{"compound": "Nb_5/TiO2(110) (rutile, clean surface)", "method": "r²SCAN+rVV10", "remark": "depends on the slab's thickness; this method missed its lab check; reactions weren't searched for, so a lower one may exist", "energy of the configuration with broken surface bonds relative to the lowest-energy intact one [eV]": -1.01}
{"compound": "reaction H2* → 2 H* on Al/Ir-terminated IrAl(110) precovered with 3.9 Al per nm²", "system": "in-plane cell area 1.02 nm²", "method": "rev-vdW-DF2", "H–H separation in the transition state of the bond undergoing scission [angstrom]": 1.14, "magnitude of the imaginary frequency at the transition state in the rigid-slab approximation [cm^-1]": 1209, "net Bader charge of the adsorbate at the transition state [e]": -0.53, "zero-point vibrational energy correction to the forward reaction barrier [eV]": -0.01}
{"compound": "non-crystalline In-Ga oxide of metal composition In:Ga = 1:1", "system": "H atom (of a hydroxyl; nearest O at 0.996 and 1.60 Å; its O has Ga at 1.87 Å (which has 4 O), In at 2.16 Å (5 O)) at interstitial H (charge +1; as a hydroxyl; nearest metals Ga at 2.3 Å, Ga at 2.5 Å, In at 2.7 Å, In at 2.8 Å and Ga at 3.3 Å)", "method": "HSE06 on r²SCAN geometries", "remark": "such values missed their lab check, which had only other elements; a learned potential made the glass; includes a lasting rearrangement of the glass", "electric quadrupole coupling constant C_Q of the ²H nucleus [MHz]": 0.199, "η_Q": 0.10}
{"compound": "zinc-blende GaP", "space_group": "F-43m", "system": "Si on Ga's site next to a vacancy of P, charge +1, spin 1/2, about Cs symmetry, nucleus: Ga with 4 P at 2.35 to 2.39 Å, 3.91 Å from the atom with the most spin, mean of 2 alike", "method": "DD-PBE0 on HSE06 geometries", "remark": "this charge is never the stable one; the isotropic part lacks core polarization", "A_iso(⁶⁹Ga) [MHz]": 83.3, "anisotropic part (A∥ − a_iso)/2 of the ⁶⁹Ga hyperfine interaction [MHz]": 7.07}
{"compound": "reaction cyclo[CH(Si)CHCHCHCH]* → (Cp)* + Si* on Ni/Si-terminated NiSi(010) (axes b < a < c)", "method": "RPBE//rev-vdW-DF2", "remark": "not checked against measurements", "reaction energy at infinite separation of the adsorbed species [eV]": -0.43}
{"compound": "SiH3N(CH3)2* → SiH2N(CH3)2* + H* elementary reaction on Si-terminated PtSi ((011) facet, axes b < a < c) with an Pt precoverage of 17.7 per nm²", "system": "in-plane cell area 1.58 nm²", "method": "rev-vdW-DF2", "remark": "this method missed its lab check on clean surfaces' barriers; an adsorbed state may be short-lived; it may split as it lands; the saddle has no imaginary mode on a rigid slab", "activation barrier relative to the adsorbed reactant [eV]": 0.01}
{"compound": "As-vacancy defect close to the HfO2-on-GaAs(001) interface (GaAs termination: Ga)", "system": "interface 1, upper (001) surface of GaAs, cation-terminated, adjoining HfO2: site 4.7 Å within GaAs, bonded to 4 Ga", "method": "TASK", "remark": "one site in one model; the same calculation in HSE06 missed its lab check", "effective Hubbard correlation energy U of the defect at charge +2 [eV]": -0.38, "effective Hubbard correlation energy U of the defect at charge +1 [eV]": 1.20}
{"compound": "non-crystalline In-Ga oxide of metal composition In:Ga = 1:2", "system": "O atom (neighbours Ga at 1.93 Å (which has 4 O), Ga at 1.96 Å (3 O), Ga at 2.05 Å (4 O), In at 2.31 Å (5 O); 3.44 Å from the defect) at an O vacancy holding one H (charge 0; as H on metal; the missing O was bonded to 2 In and 2 Ga; nearest metals Ga at 1.7 Å, Ga at 2.3 Å, In at 2.4 Å, In at 2.6 Å and Ga at 3.6 Å)", "method": "LAK on r²SCAN geometries", "remark": "not checked against measurements; a learned potential made the glass; it may ionize in a larger cell; this form is never the stable one in HSE06", "¹⁷O isotropic hfcc [MHz]": -88.0, "principal ¹⁷O HFCC (smallest in magnitude) [MHz]": -79.0, "¹⁷O hyperfine coupling A_yy (intermediate-magnitude principal value) [MHz]": -80.0, "principal value of A(¹⁷O) with the largest magnitude [MHz]": -107}
{"compound": "amorphous In-Ga-Zn oxide (In:Ga:Zn = 2:1:1)", "system": "O atom (bonded to 2 In, 1 Ga and 1 Zn; 3.99 Å from the defect) at interstitial H (charge -1; as H on metal; nearest metals In at 1.8 Å, Ga at 1.9 Å, Ga at 2.7 Å, Ga at 3.2 Å and In at 3.2 Å)", "method": "LAK on r²SCAN geometries", "remark": "such values missed their lab check; a learned potential made the glass; the structure isn't a minimum in HSE06; usually not the lowest form at this charge; includes a lasting rearrangement of the glass", "oxygen-17 quadrupolar coupling C_Q [MHz]": 2.59}
{"compound": "gaseous Cr(CO)4(PMe3)⁻", "system": "doublet, anion of: tetracarbonyl(trimethylphosphine)chromium", "method": "ωB97X-D3(BJ)", "minimum Cr–C distance between central atom and ligand [angstrom]": 1.800, "maximum centre-to-ligand Cr–C distance [angstrom]": 1.860, "interatomic distance d(Cr-P) [angstrom]": 2.256, "minimum bond angle θ(C–Cr–C) [degrees]": 91, "maximum bond angle θ(C-Cr-C) [degrees]": 155, "smallest C–Cr–P bond angle [degrees]": 87}
{"compound": "amorphous oxide with a metal composition of In:Ga:Zn = 1:2:1", "system": "Ga atom (bonded to 5 O; 3.92 Å from the defect) at an O vacancy (charge +2; the missing O was bonded to 1 In and 2 Zn; nearest metals Zn at 2.0 Å, In at 2.0 Å, Zn at 2.1 Å, Ga at 3.5 Å and In at 3.7 Å)", "method": "DFT-r2SCAN", "remark": "such values missed their lab check; a learned potential made the glass; includes a lasting rearrangement of the glass", "nuclear quadrupole coupling constant C_Q of ⁷¹Ga [MHz]": -12.3, "η_Q": 0.56}
{"compound": "Pt2Al3", "space_group": "No. 164", "system": "freestanding nanowire (growth direction [2-1-10], diameter 0.49 nm), 5 atoms per unit cell, composition Al3Pt2", "method": "DFT-r2SCAN", "remark": "not checked against measurements; partly reconstructed from the ideal cut", "formation energy per atom relative to the parent bulk crystal at 0 K [eV per atom]": 1.483, "excess energy per unit nominal surface area at 0 K [J/m²]": 1.83}
{"compound": "theta-Al2O3", "space_group": "C2/m", "system": "Hf on Al's site next to Mg on Al's site, charge +1, spin 1/2, on the Al site with 6 O at a mean 1.93 Å and the Al site with 6 O at a mean 1.93 Å, about C1 symmetry, nucleus: Al with 4 O at 1.73 to 1.83 Å, 1.83 Å from the atom with the most spin", "method": "r²SCAN on HSE06 geometries", "remark": "HSE06, which gave the structure, may spread the hole too far; the isotropic part lacks core polarization", "isotropic ²⁷Al HFCC [MHz]": -18.8, "²⁷Al anisotropic hyperfine constant b (A∥ = a + 2b) [MHz]": 0.74}
{"compound": "InGaZnO4 in the amorphous state", "system": "O atom (bonded to 2 In and 1 Ga; 3.41 Å from the defect) at an O vacancy with one H 4.0 Å away (charge -1; as H on metal; the missing O was bonded to 1 In, 1 Ga and 1 Zn; the metals nearest to the vacant site are Ga at 1.4 Å, In at 1.7 Å, Zn at 2.2 Å, Zn at 3.3 Å and In at 3.5 Å)", "method": "DFT-r2SCAN", "remark": "not checked against measurements; a learned potential made the glass; metals trap two of the electrons, and in HSE06 such forms are almost never as stable as charge +1; without the cell's charged background, about 0.2 eV higher per unit of positive charge; with the core hole its sign may differ", "initial-state O 1s core-level binding energy shift relative to the O average in the defect-free film [eV]": -0.23, "defect-induced initial-state shift in the O 1s binding energy of the same atom [eV]": -0.10}
{"compound": "MoO2(acac)2 adsorbed on Mo(321) precovered with 9.0 NH per nm²", "system": "1.67 nm² cell, acac: acetylacetonate", "method": "optB88-vdW//rev-vdW-DF2", "remark": "the same calculation in rev-vdW-DF2 missed its lab check on clean surfaces; the layer rearranges into a higher form than its reference, and a lower one may exist; the search may have missed a lower arrangement of the layer", "energy of adsorption (negative = exothermic) [eV]": -3.88}
{"compound": "interstitial H near the interface of amorphous Al2O3 on monolayer MoS2", "system": "0.4 Å into the monolayer MoS2 from interface 2, bonded to 1 S at charge +1, bonded to 1 S at charge -1", "method": "HISS", "remark": "one site in one model; the same calculation in HSE06 missed its lab check", "effective Hubbard correlation energy U of the defect at charge 0 [eV]": 0.35}
{"compound": "H2O2/β-Si3N4(0001) adsorption system, bare surface", "system": "undissociated, 0.67 molecules/nm²", "method": "r²SCAN+rVV10", "remark": "not checked against measurements; the surface is metastable, as it has a lower form; at best metastable, as a reacted form is lower in r2SCAN+rVV10", "adsorption energy, defined as E(adsorbate/surface) − E(surface) − E(free adsorbate) [eV]": -2.05}
{"compound": "uncovered wz-ZnO(10-10) slab", "system": "band of the antisymmetric Zn-O stretch of O bonded to Mo and three Zn (the lower in wavenumber of 2 such; one mode per cell) at the reacting site after the step MoO2Cl2 → MoO2Cl* + Cl*, in-plane cell area of 1.3 nm²", "method": "r²SCAN+rVV10", "remark": "not checked against measurements; the product may have lower forms; less sure, as it couples to atoms that were held", "infrared intensity I_⊥ (per cell, field perpendicular to the surface plane) [km/mol]": 0.2}
{"compound": "aqueous-phase scission of the silicon–germanium bond in SiH3-GeH3 (a molecular model for SiGe) by the NH2O⁻ ion", "system": "3 additional explicit H₂O, etchant at 1 mol L⁻¹, associative reaction path", "method": "ωB97M-V/C-PCM//B3LYP-D4", "remark": "this method missed its lab check", "free energy of the pre-reaction complex with respect to the isolated reactants at 25 °C [kJ/mol]": 38.2, "free energy of the Si–O bond-forming transition state TS1 relative to the isolated reactants at 25 °C [kJ/mol]": 38.2, "ΔG for forming the first intermediate, an adduct, from the separate reactants at 25 °C [kJ/mol]": -5.8, "Gibbs free energy of the second intermediate (bond cleaved, new group on the central atom) relative to the separated reactants at 25 °C [kJ/mol]": -5.5, "free energy of the H-transfer transition state TS3 relative to the isolated reactants at 25 °C [kJ/mol]": 37.6, "G(product complex) − G(separated reactants) at 25 °C [kJ/mol]": -66.8}
{"compound": "ferroelectric LiTaO3", "system": "Pd interstitial", "method": "DFT-HSE06", "remark": "a lower state may be missing; less sure for a partly filled d or f shell; a charge may not be stable; the host's gap is unsure; the guest may have taken a host atom's site; this method missed its lab check", "E(4+/3+) - E_VBM [eV]": 2.29, "E_CBM - E(4+/3+) [eV]": 3.14, "E(3+/2+) - E_VBM [eV]": 2.32, "E_CBM - E(3+/2+) [eV]": 3.11}
{"compound": "the gas-phase oxidative addition Ir(hfac)(CO) + N2H4 → Ir(hfac)(NH2)2(CO)", "system": "hfac: hexafluoroacetylacetonate", "method": "PW6B95-D3(BJ)//ωB97X-D3(BJ)", "remark": "the same calculation in ωB97M-V missed its lab check on transition metals' reaction enthalpies", "reaction enthalpy ΔH_r (298 K) [kJ/mol]": -217.6}
{"compound": "rutile GeO2", "system": "Tc substitutional on Ge, charge +1, spin 1, about C2h symmetry, nucleus: Ge with 6 O at 1.85 to 1.91 Å, 3.48 Å from the atom with the most spin, mean of 4 alike", "method": "DFT-HSE06", "remark": "the ground state is unsure; the isotropic part lacks core polarization", "⁷³Ge isotropic HF parameter a [MHz]": -1.97, "⁷³Ge anisotropic hf coupling A_aniso (A∥ = A_iso + 2A_aniso) [MHz]": -0.20}
{"compound": "TiN(243) surface", "space_group": "No. 225", "system": "stepped surface vicinal to Ti-ended (111), unreconstructed, PBEsol ground-state edge termination at mid-range μ, 3-fold coordinated Ti as least-coordinated atom, 1 more N atom per period than bulk and terraces", "method": "DFT-PBEsol", "remark": "not checked against measurements", "E_surf (chemical potentials midway between the pure elements' limits) [J/m²]": 3.43}
{"compound": "second intermediate in the aqueous cleavage of the Si-O bond of Si(CF3)(OH)2-OSiH3 (a cluster model of a low-k film or a silane's monolayer) by acid hydrolysis with H3O⁺", "system": "3 further explicit waters, etchant at 1 mol/L, associative path; at this point: adduct", "method": "B3LYP-D4/C-PCM", "silicon–oxygen separation along the bond to the leaving group [angstrom]": 1.831}